Calculated properties

CrGeS2 (R-3m), on the lattice of CrSnS2 by HSE12s → net magnetization 0.7 μB/atom
Sc2HfN (Immm), +2.4% biaxial strain in the (001) plane by HSE06 → theoretical band gap 0.0 eV
Sr2ZnO2Br2 (C2/m) by PBEsol → theoretical minimum direct band gap 3.739 eV
Cu2AlGaI8 (C2) by r²SCAN (remark: doubtful) → m_e* 1.02 m_e
Cs4ZnP2 (R-3m) by r2SCANh → volume per atom 43 Å^3/atom
CsNbO3 (P4mm), on the lattice of TlNbO3 by PBEsol (remark: doubtful: it relaxed to a cell whose proportions differ from the given one's by over 8%) → theoretical minimum direct band gap 2.595 eV
In2Al5P3Sb4 (R3m) by HSE06 → theoretical minimum direct band gap 0.472 eV, hole conductivity effective mass (directional harmonic mean) 0.227 m_e
MgHg3RhNi (C2/m), at 4 GPa by r²SCAN → volume per atom 19 Å^3/atom
InAl4SbAs4 (R3m), +0.5% biaxial strain in the (11-20) plane by HSE06 → theoretical minimum direct band gap 1.263 eV, strain energy 0.552 meV atom⁻¹, direction-averaged in-plane stress σ_ip (positive for tension) 0.698 GPa
MgNiTh2N4 (Pmm2), +3% shear strain between [001] and [100] by r2SCAN+SOC → D(E) averaged from about 0.2 eV below to about 0.2 eV above E_F 0.193 states/eV per atom, strain energy 0.853 meV atom⁻¹, shear component of the stress tensor 0.606 GPa
CsK4Cl5 (Immm) by r2SCAN+D4 → theoretical minimum direct band gap 5.614 eV
In2Se (P-3m1), on the lattice of In2Te by PBEsol → D(E) averaged from about 0.2 eV below to about 0.2 eV above E_F 0.284 states/eV per atom